- AlInAs2 (100) [zincblende (110)] deposited on Ba4Ta2O9 (10-10): r2SCAN+rVV10 with HSE06 band edges valence band step from Ba4Ta2O9 to AlInAs2 1.83 eV, conduction band step from Ba4Ta2O9 to AlInAs2 -2.37 eV
- Ca5Sb3 on ZnO(000-1): DFT (r2SCAN) interfacial energy γ -1.09 J/m²
- Pb3Mo/a-ZrO2 interface: r2SCAN with HSE06 band edges (remark: a learned potential made the glass; doubtful) p-SBH 3.746 eV
- bilayer with BiTeCl on top of MoS2: r2SCAN+rVV10 binding energy between the layers 12.30 meV/Å², d_int 3.306 angstrom, interfacial dipole step ΔV -0.021 eV
- InxGa1−xSb (x = 0.375)–AlxGa1−xSb (x = 0.875) heterointerface on Al0.875Ga0.125Sb(001): HSE06+SOC conduction band step from In0.375Ga0.625Sb to Al0.875Ga0.125Sb 0.658 eV, valence band step from Al0.875Ga0.125Sb to In0.375Ga0.625Sb 0.503 eV, theoretical band gap of In0.375Ga0.625Sb 0.309 eV, theoretical band gap of Al0.875Ga0.125Sb 1.470 eV
- Ti(0001) on Ga2O3(100) (β-gallia structure): r2SCAN+rVV10 with HSE06 band edges (remark: the interface didn't stay intact) n-SBH 0.33 eV
- CoGa (110) deposited on LaCu2 (10-11): r2SCAN+rVV10 work of separation per unit area 2.72 J/m², smallest cross-interface atomic separation 2.36 angstrom, Φ(CoGa) − Φ(LaCu2) 1.84 eV
- MoP (0001) deposited on NdSF (001): r2SCAN+rVV10 (remark: this method failed a lab check: work of separation) work of separation per unit area 2.36 J/m²
- Sb substituting for As at the Pd(001)/GaAs(001) interface, 1.56 x 10^14 cm^-2: hybrid DFT (HSE06) (remark: an idealized interface; the same calculation in r2SCAN failed its lab check on Si and Ge) E_seg (relative to bulk GaAs) -0.24 eV
- Pbcn W2C(010) on Pna21 BeSiN2(010): r2SCAN+rVV10 (remark: this method failed a lab check: work of separation) work of separation per unit area 4.01 J/m²
- Mo3Os/a-Al2O3 interface: r2SCAN with HSE06 band edges (remark: a learned potential made the glass; doubtful) p-SBH 4.448 eV
- CdxMg1−xS (x = 0.1875)–HgxMg1−xS (x = 0.125) heterointerface on ZnSe(001): HSE06+SOC conduction band step from Cd0.1875Mg0.8125S to Hg0.125Mg0.875S -0.330 eV, valence band step from Hg0.125Mg0.875S to Cd0.1875Mg0.8125S -0.143 eV, theoretical band gap of Cd0.1875Mg0.8125S 3.888 eV, theoretical band gap of Hg0.125Mg0.875S 3.415 eV
- Re (0001)/1L-α-In2Se3 (tetrahedral In down) contact: r2SCAN+rVV10 (remark: the sheet didn't stay whole) work of separation without relaxation 2.744 J/m², interlayer spacing at the contact 2.231 angstrom, work function Φ of the contact 5.231 eV, ΔE_vac on adding the sheet 0.064 eV
- largely disordered ScZn/a-HfO2 interface, with 4.5 O/nm² at the interface: DFT (r2SCAN) (remark: a learned potential made the glass) work function of the metal surface exposed by separating the interface 3.527 eV
- VSi2/Si (001) interface, with interfacial Ti: r2SCAN with HSE06 band edges (remark: this method failed its lab check) n-SBH 0.64 eV, p-SBH 0.48 eV
- Cmcm Nb2B3(010) on R-3m B(01-12): r2SCAN+rVV10 with HSE06 band edges (remark: this method failed a lab check: a barrier's change between two metals on one substrate) n-SBH 1.61 eV, p-SBH 0.44 eV